amorphous InGaZnO4 (a-InGaZnO4), Zn atom (neighbours O at 1.97, 2.06, 2.07, 2.15 and 2.30 Å; H at 2.00 Å; nearest metal Zn at 2.73 Å; 2.0 Å from the defect) at interstitial H (charge 0; as H on metal; nearest metals Zn at 1.7 Å, Zn at 2.0 Å, Ga at 2.7 Å, Zn at 2.9 Å and In at 3.2 Å) by r²SCAN (remark: a learned potential made the glass; the isotropic part lacks core polarization; this form is never the stable one in HSE06) => isotropic part of the ⁶⁷Zn hyperfine interaction -19.7 MHz, smallest-magnitude ⁶⁷Zn A-tensor principal component -12.2 MHz, intermediate-magnitude ⁶⁷Zn A-tensor principal component -23.2 MHz, largest-magnitude principal component of the zinc-67 hyperfine interaction -23.8 MHz
amorphous gallium zinc oxide with an atomic Ga:Zn ratio of 1:2, Zn atom (neighbours O at 1.93, 2.07, 2.10 and 2.20 Å; nearest metal Ga at 2.86 Å; 1.91 Å from the defect) at an O vacancy (charge +1; the missing O was bonded to 2 Ga and 1 Zn; nearest metals Ga at 1.7 Å, Zn at 1.9 Å, Zn at 2.5 Å, Ga at 3.2 Å and Zn at 3.6 Å) by r²SCAN (remark: not checked against measurements; a learned potential made the glass; the isotropic part lacks core polarization; this form is never the stable one in HSE06) => isotropic part of the ⁶⁷Zn hyperfine interaction 93.0 MHz, smallest-magnitude ⁶⁷Zn A-tensor principal component 84.0 MHz, intermediate-magnitude ⁶⁷Zn A-tensor principal component 88.0 MHz, largest-magnitude principal component of the zinc-67 hyperfine interaction 107 MHz
amorphous In-Ga-Zn oxide (In:Ga:Zn = 1:1:2), Zn atom (neighbours O at 1.92, 1.99, 2.06 and 2.11 Å; H at 1.67 Å; nearest metal Zn at 2.82 Å; 1.67 Å from the defect) at interstitial H (charge 0; as H on metal; nearest metals Zn at 1.7 Å, Zn at 1.7 Å, Ga at 2.7 Å, Zn at 3.1 Å and In at 3.2 Å) by HSE06 on r2SCAN geometries (remark: a learned potential made the glass; the structure isn't a minimum in HSE06; the isotropic part lacks core polarization; this form is never the stable one in HSE06) => isotropic part of the ⁶⁷Zn hyperfine interaction -65.1 MHz, smallest-magnitude ⁶⁷Zn A-tensor principal component -51.9 MHz, intermediate-magnitude ⁶⁷Zn A-tensor principal component -58.6 MHz, largest-magnitude principal component of the zinc-67 hyperfine interaction -84.7 MHz
amorphous In-Ga-Zn oxide (In:Ga:Zn = 1:3:2), Zn atom (neighbours O at 1.93, 1.96 and 1.98 Å; nearest metal Ga at 2.91 Å; 2.03 Å from the defect) at an O vacancy (charge +1; the missing O was bonded to 2 Ga and 1 Zn; nearest metals Ga at 1.9 Å, Zn at 2.0 Å, Ga at 2.2 Å, Ga at 3.7 Å and Zn at 3.9 Å) by HSE06 on r2SCAN geometries (remark: not checked against measurements; a learned potential made the glass; the isotropic part lacks core polarization; this form is never the stable one in HSE06) => isotropic part of the ⁶⁷Zn hyperfine interaction 119 MHz, smallest-magnitude ⁶⁷Zn A-tensor principal component 112 MHz, intermediate-magnitude ⁶⁷Zn A-tensor principal component 114 MHz, largest-magnitude principal component of the zinc-67 hyperfine interaction 130 MHz
amorphous In-Ga-Zn-O (In:Ga:Zn = 1:3:6), Zn atom (neighbours O at 1.90, 1.95, 2.05 and 2.07 Å; nearest metal Zn at 2.83 Å; 4.55 Å from the defect) at an O vacancy (charge +1; the missing O was bonded to 1 In, 2 Ga and 1 Zn; nearest metals Ga at 1.7 Å, Zn at 2.2 Å, In at 2.6 Å, Ga at 2.8 Å and Ga at 3.1 Å) by r²SCAN (remark: not checked against measurements; a learned potential made the glass; the isotropic part lacks core polarization; this form is never the stable one in HSE06) => isotropic part of the ⁶⁷Zn hyperfine interaction 18.7 MHz, smallest-magnitude ⁶⁷Zn A-tensor principal component 17.9 MHz, intermediate-magnitude ⁶⁷Zn A-tensor principal component 18.2 MHz, largest-magnitude principal component of the zinc-67 hyperfine interaction 19.8 MHz
amorphous gallium zinc oxide with an atomic Ga:Zn ratio of 1:5, Zn atom (neighbours O at 1.93, 1.99 and 2.01 Å; nearest metal Zn at 2.81 Å; 2.44 Å from the defect) at an O vacancy holding one H (charge 0; as H on metal; the missing O was bonded to 5 Zn; nearest metals Zn at 2.0 Å, Zn at 2.2 Å, Zn at 2.2 Å, Zn at 2.4 Å and Zn at 2.4 Å) by LAK on r2SCAN geometries (remark: not checked against measurements; a learned potential made the glass; it may ionize in a larger cell; the isotropic part lacks core polarization; this form is never the stable one in HSE06) => isotropic part of the ⁶⁷Zn hyperfine interaction 216 MHz, smallest-magnitude ⁶⁷Zn A-tensor principal component 205 MHz, intermediate-magnitude ⁶⁷Zn A-tensor principal component 208 MHz, largest-magnitude principal component of the zinc-67 hyperfine interaction 235 MHz